CsV4S8 in C2 | r2SCAN | opposite-spin valence band edge below the VBM: 0.08 eV | fully spin-polarised energy range at the bottom of the conduction band: 0.46 eV
Ba2ZnFe2F14 in Pc | r2SCAN+U | opposite-spin valence band edge below the VBM: 0.55 eV | fully spin-polarised energy range at the bottom of the conduction band: 1.77 eV